Simulation summary

Q: What does r2SCAN+rVV10//rev-vdW-DF2 give for an adlayer of NH2 on Ir(111) (1.03 nm² cell) (remark: lies above a mixture of thinner and denser layers in rev-vdW-DF2)?
A: The mean formation energy per adsorbate (12.6 per nm², against NH3(g) and H2(g)) is 0.01 eV and the mean formation energy per adsorbate (13.6 per nm², against NH3(g) and H2(g)) is 0.12 eV.

Q: What does optB88-vdW//rev-vdW-DF2 give for the ruthenium (0001) surface with adsorbed SiH3 (1.02 nm² of surface per periodic cell) (remark: a forced packing, past saturation)?
A: The mean formation energy per adsorbate (7.9 per nm², against SiH4(g) and H2(g)) is -1.45 eV.